DFT results

compound  space group  functional  shortest bond length from O to its first coordination sphere [angstrom]  distance from O to its farthest first-shell neighbor [angstrom]
C$_{10}$H$_{10}$O$_2$S$_2$  C2/c  HSE06+D3  1.353  1.420
FeMnO$_3$  P2$_1$/m  r²SCAN  1.879  2.298